DFT results

We ran PBEsol on LiMnVF₆ (P4₂nm, no. 102) (-0.75% biaxial strain parallel to (110)) and found that its net spin moment is 0.78 μ_B/atom.

We ran PBEsol on KMoIn2F6 (Fm-3m) and found that its net spin moment is 0.30 μ_B/atom.

When InFeMo₂O₈ (P1, no. 1) is calculated with r2SCAN, the net spin moment is 0.34 μ_B/atom.

We ran r2SCAN on manganese aluminate spinel (Fd3̄m, no. 227) (-2.4% biaxial strain parallel to (001)) and found that its net spin moment is 0.00 μ_B/atom.